adsorbed CH2NH on silicon-terminated MoSi2(10-11) (hexagonal polymorph) by RPBE//rev-vdW-DF2 (remark: the same calculation in rev-vdW-DF2 missed its lab check on binding energies) => Gibbs adsorption energy within the harmonic approximation at 200 °C and 10 Pa 0.07 eV, Gibbs adsorption energy within the harmonic approximation at 300 °C and 10 Pa 0.35 eV, Gibbs adsorption energy within the harmonic approximation at 400 °C and 10 Pa 0.63 eV
CO surface species on a Mo5Si3(110) slab with silicon termination by rev-vdW-DF2 (remark: this method missed its lab check on binding energies) => Gibbs adsorption energy within the harmonic approximation at 200 °C and 10 Pa -0.48 eV, Gibbs adsorption energy within the harmonic approximation at 300 °C and 10 Pa -0.25 eV, Gibbs adsorption energy within the harmonic approximation at 400 °C and 10 Pa -0.03 eV